First-principles data

We ran SevenNet-0+D3(BJ) (machine-learned potential) on ordered Hf0.25Zr0.75S0.5Se1.5 (Pm, monoclinic) and found that its E_form is -1.4 eV per atom.
We ran DFT-LDA on WSSe (P-3m1, trigonal) and found that its mean atomic volume is 18 Å³/atom.